{"formula": "Al2O3 on In0.5Ga0.5As(110)", "case": "O atom (bonded to 3 Al at 1.76 to 1.86 Å; 3.3 Å from the defect's centre; 1.7 Å into the amorphous Al2O3 from the interface) at a Ga dangling bond (backed by three As) with added F (charge 0; 0.6 Å into the In0.5Ga0.5As from the interface) in a stack", "xc": "HSE06 ΔSCF", "remark": "atoms' shifts narrowly missed their lab check; one small model of the interface; the alloy is an ordered stand-in", "E_B(O 1s, with defect) − E_B(O 1s, same atom without defect) [eV]": -0.39}
{"formula": "pristine molybdenum (110) substrate", "case": "C atom (bonded to H and 2 C, and to Mo of the surface; one of 2 alike) of intact adsorbed CoCp2, coverage 0.89 per nm²", "xc": "RPBE ΔSCF on r²SCAN+rVV10 geometries", "remark": "its lab check passed, but had no case like this; partly dissociated, with a bond stretched by over 18%", "C 1s binding energy (referenced to the Fermi level, calibrated to one measured line) [eV]": 283.71}
{"formula": "short-circuited Ru(0001)/ZrO2(111)/Ru(0001) capacitor with a polar Pca2_1 film", "case": "6 cation planes thick, hcp Ru strained to fit the film, abrupt single-domain model, polarization counted from cubic fluorite, with 1 O removed for each outermost cation at its top interface, at the top electrode", "xc": "PBEsol with a finer k-mesh on r²SCAN+rVV10 geometries", "remark": "the same calculation in r2SCAN+rVV10 missed its lab check; includes any change in the interface's bonding", "ΔΦ_B for electrons (P away from electrode − P toward electrode) [eV]": 0.19}
{"formula": "BP (F-43m) with 6.25% of the P atoms replaced by Se (2.7×10²¹ cm⁻³)", "case": "periodic array of neutral dopants, at the undoped r2SCAN lattice, no spin-orbit coupling", "xc": "HSE06 on r²SCAN geometries", "remark": "not checked against measurements", "doped-to-undoped band velocity ratio at the Fermi surface, corrected for supercell band folding": 1, "unfolded spectral weight at the Fermi level [%]": 90, "contribution of selenium orbitals to the band on the Fermi surface (FS) [%]": 7.0, "projected weight of the undoped band on the atom to be replaced, at the Fermi surface [%]": 3.9}
{"formula": "polar orthorhombic (Pca21) Hf0.5Zr0.5O2 with Ba on 6.25% of the cation sites and Nb on 12.5% of the cation sites", "case": "stress-free, one quasi-random Hf13Zr13Nb4Ba2O64 cell, uniform polarization reversal through the tetragonal structure", "xc": "HSE06 on r²SCAN+rVV10 geometries", "remark": "not checked against measurements", "barrier height for polarization switching [meV per formula unit]": 29.7}
{"formula": "a Si dangling bond (backed by three N) with As in place of the Si near the interface of Si3N4 on the polar faces of GaN", "case": "5.1 Å into the amorphous Si3N4 from interface 2, the N face, (000-1), of GaN against Si3N4", "xc": "r²SCAN", "remark": "one site in one model; the same calculation in HSE06 missed its lab check", "thermodynamic charge-state transition energy (0/-1) from the valence band top of GaN [eV]": 2.08}
{"formula": "α-quartz SiO2", "sg": "P3221", "case": "Tc on Si's site, charge +1, spin 1, about C2 symmetry, nucleus: O with 1 Si at 1.67 Å and 1 Tc at 1.80 Å, 1.8 Å from the atom with the most spin, mean of 2 alike", "xc": "r²SCAN on HSE06 geometries", "remark": "in a test radical the isotropic part was over 25% off the all-electron value", "¹⁷O A_iso [MHz]": -12.6, "¹⁷O dipolar hyperfine coupling T (A∥ = a_iso + 2T) [MHz]": 6.99}
{"formula": "diffusion of oxygen in bulk copper", "xc": "RPBE+D4", "remark": "the same calculation in r2SCAN missed its lab check", "substitutional O energy relative to the most stable O site there [eV]": 0.24, "relative energy of interstitial O, referenced to the most stable O state there [eV]": 0.00}
{"formula": "iodine atom adsorbed on Ni/Si-terminated NiSi (111) at a CO precoverage of 8.6 per nm²", "case": "1.16 nm² cell", "xc": "rev-vdW-DF2", "remark": "this method missed its lab check on clean surfaces; the surface itself rearranges; the layer rearranges into a higher form than its reference, and a lower one may exist", "adsorbate binding energy (negative = attractive) [eV]": -2.28, "change in adsorption energy relative to the clean surface (positive = weaker binding) [eV]": 0.51}
{"formula": "aqueous-phase reaction of H2O with Si(OH)3-Si(SiH3)3 (Si cluster model) that breaks the Si-Si bond", "case": "3 further explicit waters, in pure water, an alternative to the lowest path found, associative path", "xc": "r²SCAN-D4/SMD//B3LYP-D4", "remark": "this method missed its lab check", "maximum Gibbs energy rise from the reactants or any minimum to a later transition state at 25 °C [kJ mol⁻¹]": 68.8}
{"formula": "zircon (ZrSiO4)", "case": "titanium in an interstitial position (Ti_i)", "xc": "r²SCAN", "remark": "the spin is unsure; a lower state may be missing", "number of unpaired electrons (q = +4)": 0.0, "number of unpaired electrons (q = +3)": 1, "number of unpaired electrons (q = +2)": 2, "number of unpaired electrons (q = -1)": 1, "number of unpaired electrons (q = -2)": 2, "Ti local moment for q = +3 (PAW sphere) [μ_B]": 0.73}
{"formula": "bare Cu2O(111) surface with no adsorbates", "case": "band of the Cu-O stretch of O bonded to three Cu and Hf (mixed with the antisymmetric Hf-O stretch of O bonded to three Cu and Hf; the lower in wavenumber of 2 such; one mode per cell) at the reacting site after the step HfCl4 → HfCl3* + Cl*, 1.2 nm² cell", "xc": "GGA-PBEsol", "remark": "another termination may be more stable; the product may have lower forms", "mean bond distance of the stretching bonds [Å]": 1.903}
{"formula": "protonolysis reaction ZrCl2F2(g) + HF(g) → ZrClF3(g) + HCl(g)", "xc": "ωB97X-D3(BJ)", "Δ‡S at 298 K and 1 bar (singlet PES, referenced to separated reactants) [J/(mol K)]": -137.0, "ΔZPE‡ (singlet, relative to separated reactants) [kJ mol⁻¹]": -3.4}
{"formula": "beta-Si3N4", "case": "titanium–magnesium complex (Ti_Si–Mg_Si), charge -1, spin 1/2, about C1 symmetry, nucleus: Ti with 4 N at 1.77 to 1.91 Å, part of the defect, 4.59 Å from the atom with the most spin", "xc": "r²SCAN on HSE06 geometries", "Voronoi spin population of the atom [electrons]": -0.001}
{"formula": "α-Al2O3", "sg": "R-3c", "case": "La on Al's site next to Zr on Al's site, charge +2, spin 1/2, about C1 symmetry, nucleus: O with 4 Al at 1.85 to 1.97 Å, 2.58 Å from the atom with the most spin", "xc": "r²SCAN on HSE06 geometries", "remark": "in a test radical the isotropic part was over 25% off the all-electron value", "¹⁷O A_iso [MHz]": -5.01, "¹⁷O dipolar hyperfine coupling T (A∥ = a_iso + 2T) [MHz]": -6.22}
{"formula": "pristine W(110) slab", "case": "band of the C-C stretch of CH3 bonded to C (mixed with the rock of CH3 bonded to C; skeletal bend at S bonded to C and three W; one mode per cell) at the reacting site after the step EtSH → SEt* + H* (EtSH dissociates at a bond to H), 1.1 nm² cell", "xc": "GGA-PBEsol", "remark": "the product may have lower forms", "mean bond distance of the stretching bonds [Å]": 1.508}
{"formula": "SiO2/Si0.75Ge0.25(110) stack with the Si0.75Ge0.25 coherently strained to silicon", "case": "Si dangling bond (backed by three O) with added Cl (charge 0; 4.6 Å into the amorphous SiO2 from the interface; nearest its centre are Cl at 1.0 Å, Si at 1.0 Å and O at 2.1 Å) in a stack", "xc": "PBEsol on HSE06 geometries", "remark": "atoms' shifts narrowly missed their lab check; one small model of the interface", "initial-state shift in the 1s binding energy of one oxygen atom caused by the defect centered 3.4 Å away [eV]": -0.08, "initial-state shift in the 2p binding energy of one silicon atom caused by the defect centered 3.4 Å away [eV]": -0.01, "initial-state shift in the 2p binding energy of one silicon atom caused by the defect centered 3.6 Å away [eV]": 0.02, "initial-state ΔBE(O 1s) due to the defect (single atom, lower ΔBE of 2 site types 3.7 Å from defect center) [eV]": -0.03, "initial-state O 1s core-electron binding energy shift (ΔCEBE) induced by the defect on one atom lying 3.7 Å from its centre, the higher in value of 2 classes at that radius [eV]": 0.07, "initial-state shift in the 1s binding energy of one oxygen atom caused by the defect centered 3.8 Å away [eV]": -0.04}
{"formula": "MgZnO2 (Pmc21) with Cl on 6.25% of the O sites (2.6×10²¹ cm⁻³)", "case": "ordered alloy, periodic array of neutral dopants, site beside 2 Mg and 2 Zn, at the undoped r2SCAN lattice, site symmetry m, no spin-orbit coupling", "xc": "LAK on r²SCAN geometries", "remark": "the same calculation in HSE06 missed its lab check; another form is close in energy, and other methods may prefer it", "calculated ΔE_g on doping (host-like band edges) [eV]": 0.184}
{"formula": "amorphous Ga-Zn oxide (Ga:Zn = 5:1)", "case": "O atom (of a hydroxyl; neighbours Ga at 2.01 Å (which has 5 O), Ga at 2.11 Å (5 O), Zn at 2.19 Å (4 O); H at 0.967 Å; 0.97 Å from the defect) at interstitial H (charge -1; as a hydroxyl; nearest metals Ga at 2.5 Å, Zn at 2.6 Å, Ga at 2.7 Å, Zn at 2.8 Å and Ga at 3.0 Å)", "xc": "r²SCAN", "remark": "not checked against measurements; a learned potential made the glass; metals trap two of the electrons; without the cell's charged background, about 0.2 eV higher per unit of positive charge; with the core hole its sign may differ", "initial-state O 1s core-level shift (CLS) from the mean O binding energy in the defect-free film [eV]": 0.34, "O 1s binding energy shift in the initial-state approximation, relative to the same atom without the defect [eV]": 0.40}
{"formula": "R3m-structured InGaZnO4 with 4.9×10²⁰ Ti atoms per cubic centimeter in place of 4% of its Zn atoms", "case": "crystal with Ga and Zn in separate layers, periodic array of neutral dopants, at the undoped r2SCAN lattice, no spin-orbit coupling", "xc": "r²SCAN", "remark": "not checked against measurements", "no. of mobile electrons per dopant atom": 2}
{"formula": "Ni", "sg": "Fm-3m, #225", "case": "step edge parallel to [011] between (100) terraces, unreconstructed, one layer high, from the vicinal (7 -1 1) surface with terraces 8.6 Å wide", "xc": "LDA on rescaled PBEsol geometries", "remark": "such dipoles came out smaller than the few measured ones", "step-edge dipole p_step per unit cell along the step (positive if the work function drops) [D]": 0.069}
{"formula": "Sn on Au sites at the Σ9 (221)[1-10] STGB in fcc Au", "case": "one Sn atom per 0.51 nm² of boundary, pulled along its normal at 0 K with the lateral lattice held, 76-site bicrystal 5.8 Å across at its narrowest with boundaries 13 Å apart", "xc": "r²SCAN", "remark": "not checked against measurements; too small to tell from the scatter between runs", "segregation-induced change in ideal GB tensile strength relative to the clean GB [%]": -2.5}
{"formula": "Si(001)-(2×1):H surface (termination intact outside the sites involved)", "case": "band of the bend of SiH bonded to three Si (the higher in wavenumber of 2 such; one mode per cell) at the reacting site after the step BH3(g) → BH2* + H* (at neighbouring atoms of two dimers in one row (bare Si and bare Si)), 2.4 nm² cell", "xc": "GGA-PBEsol", "remark": "the product may have lower forms", "harmonic frequency [cm^-1]": 642}
{"formula": "the reaction Ir(MeCp)(cod)* → Ir(cyclo[C(CH2)CHCHCHCH])(cod)* + H* on Ir(111) precovered with 3.7 NH per nm²", "case": "1.61 nm² cell, cod: 1,5-cyclooctadiene", "xc": "rev-vdW-DF2", "remark": "this method missed its lab check on clean surfaces' barriers; the layer has a lower arrangement that the search missed; the search may have missed a lower arrangement of the layer", "E_a from the adsorbed reactant [eV]": 1.20}